formula & space group & case & theory & remark & result & experiment \\
\hline
CdHg$_4$Se$_4$Te & I-4m2 & (100) surface, 6.6 Å slab & r2SCAN & - & E$_{surf}$ 0.2 J/m² & - \\
TaNbC2 & P2/m & neutral Nb vacancy (site 2 of 2), 24-atom cell & r2SCAN & - & N(E) within ~0.4 eV of E$_F$ 0.290 states/eV per atom & - \\
M-O$_4$TaY & C2/c & Br-for-O substitution (3-fold site), substituted fraction x = 1/16 & HSE06 & doubtful: differences from other cells or methods may come from unequal k-meshes, smearings or other settings & maximum local spin moment 0.296 μB & - \\
Al$_4$O$_{10}$TiZr & Amm2 & neutral Al-site vacancy (site 1 of 2), 48-atom simulation cell, with respect to the elemental phases & PBEsol & - & energy of formation 12.4 eV & - \\
AlAsIn$_5$N$_5$ & P1 & Ga-for-In substitution (site 3 of 5), substituted fraction x = 1/10 & LDA & - & N(E) within ~0.4 eV of E$_F$ 0.072 states/eV per atom & - \\
LaN$_2$Y & P4/mmm & - & r2SCAN & - & theoretical VBM–CBM gap 0.0 eV & - \\
luzonite AsCu$_3$S$_4$ & - & - & PBEsol & - & N(E) within ~0.4 eV of E$_F$ 0.270 states/eV per atom & - \\
CuPdSn$_4$ & Fmmm & neutral Pd-site vacancy, calculated in a cell of 24 atoms & HISS & - & N(E) within ~0.4 eV of E$_F$ 0.343 states/eV per atom & - \\
CaCuLaNi & Amm2 & (110) surface, 4.3 Å slab & HSE06 & - & electron work function 2.6 eV & - \\
CuLaMgP$_2$ & P3m1 & - & vdW-DF2 & - & hole effective mass (harmonic mean over directions) 0.449 mₑ & - \\
La2Y2Hf3 & Amm2 & - & HSE06 & - & N(E) within ~0.4 eV of E$_F$ 1.148 states/eV per atom; energy of mixing ΔE$_{mix}$ (reference states: Y$_4$Hf$_3$ and La$_4$Hf$_3$, both in space group I4/mmm) 25.07 meV/atom & - \\
GeBiSbTe4 & Pm & - & GW (G0W0@r2SCAN) & - & theoretical VBM–CBM gap 0.4 eV & GeBiSbTe4 (trigonal, R-3m): band gap = 0.2 eV \\
4Hb-S$_2$Ta & - & Se-for-S substitution (site 1 of 2), substituted fraction x = 1/24 & SG4 & - & N(E) within ~0.4 eV of E$_F$ 0.510 states/eV per atom & - \\
CMnN$_2$ & R-3m & P-for-N substitution, substituted fraction x = 1/16 & MACE-MPA-0 (machine-learned potential) & - & ΔE$_{sub}$ 2.0 eV & - \\
LuN$_2$Nb & P6$_3$/mmc & neutral Nb-site vacancy, 32-atom simulation cell, with respect to the elemental phases & PBEsol & - & energy of formation 5.5 eV & - \\
Cs2IrPdO6 & P-3m1 & neutral O vacancy, 30-atom cell & r2SCAN & not the ground state & net μ$_{spin}$ per cell 7 μB; maximum local spin moment 1.226 μB & - \\